[r²SCAN] an O vacancy with added F near the interface of Al2O3 on GaN(0001), 1.1 Å into the amorphous Al2O3 from interface 1, the Ga face, (0001), of GaN against Al2O3 (remark: one site in one model; one charge is only metastable; includes a wider rearrangement of the stack; the same calculation in HSE06 missed its lab check): transition level above valence band of GaN (+1/0) = 2.79 eV
[TASK] V_Al near the Al₀.₂₅Ga₀.₇₅N/GaN(0001) interface, with the Al₀.₂₅Ga₀.₇₅N pseudomorphic, interface 2: N-polar GaN(000-1) in contact with Al₀.₂₅Ga₀.₇₅N, site 6.1 Å into Al₀.₂₅Ga₀.₇₅N with 4 N neighbours (remark: one site in one model; the same calculation in HSE06 missed its lab check): transition level above valence band of GaN (0/-1) = 0.85 eV, transition level above valence band of GaN (-1/-2) = 1.26 eV, transition level above valence band of GaN (-2/-3) = 1.60 eV